DFT-HSE06 run on ZrSe3 (P21/m), carriers: electrons finished: electron mass in HSE06, in the lightest direction = 0.12 mₑ, electron mass in HSE06, in the heaviest direction = 7.36 mₑ, assured density-of-states mass of the electrons in HSE06 = 1.27 mₑ, complexity factor of the electrons in HSE06 = 9.1, assured complexity factor of the electrons in HSE06 = 7.7, least vertical distance from the electrons' band to the next, near its edge, in HSE06 = 0.19 eV